Si5C3Ge2 (space group Cm, #8), neutral C vacancy (site 3 of 3), 30-atom cell, from the pure elements by PET-OMAD-S (machine-learned potential) -> defect formation enthalpy ΔHf -1.10 eV
TaSi4C5 (space group P3m1, #156), neutral Si vacancy (site 1 of 4), 40-atom cell, from the pure elements by DFT-PBEsol -> defect formation enthalpy ΔHf 6.76 eV
Cs2MnTe2 (space group C2/c, #15), neutral Te vacancy, 30-atom cell, from the pure elements by DFT-r2SCAN -> defect formation enthalpy ΔHf 3.82 eV
TiTaCo6 (space group P4/mmm, #123), neutral interstitial H, 32-atom cell, from the pure elements by DFT (LDA) -> defect formation enthalpy ΔHf -0.78 eV
GeSi3C3Sn (space group P3m1, #156), neutral C vacancy (next to 3 Si and 1 Sn), 32-atom cell, from the pure elements by DFT-PBEsol (remark: doubtful: it includes the strain energy of another functional's geometry) -> defect formation enthalpy ΔHf 1.16 eV
ordered InP0.5Sb0.5 (space group R3m, #160), neutral In vacancy (next to 1 P and 3 Sb), 32-atom cell, from the pure elements by DFT-PBEsol -> defect formation enthalpy ΔHf 1.74 eV
Ga2AlP3 (space group P3m1, #156), neutral Ga vacancy (site 1 of 2), 24-atom cell, from the pure elements by DFT (LDA) (remark: doubtful: it includes the strain energy of another functional's geometry) -> defect formation enthalpy ΔHf 4.44 eV
ordered Zr0.5Ti0.5H (space group Pmmm, #47), neutral Zr-on-Ti antisite defect, 32-atom cell, from the pure elements by r2SCAN+D3(BJ) -> defect formation enthalpy ΔHf -0.07 eV
rhombohedral BaTiO3 (space group R3m), neutral Ba vacancy, under +1.2% of biaxial strain in the (0001) plane, 35-atom cell, from the pure elements by DFT-PBE -> defect formation enthalpy ΔHf 8.74 eV
YSc2AlN4 (space group R3m, #160), neutral Sc vacancy (site 2 of 2), 32-atom cell, from the pure elements by MACE-MPA-0 (machine-learned potential) -> defect formation enthalpy ΔHf 7.88 eV
Nb2WCN2 (space group P3m1), neutral C vacancy, 24-atom cell, from the pure elements by r2SCAN+D3(BJ) -> defect formation enthalpy ΔHf 3.52 eV
Nb, neutral monovacancy, 32-atom cell, from the pure elements by rSCAN (remark: doubtful: it includes the strain energy of another functional's geometry) -> defect formation enthalpy ΔHf 2.59 eV [measured: Nb (bcc, Im-3m): vacancy formation energy = 2.5 eV]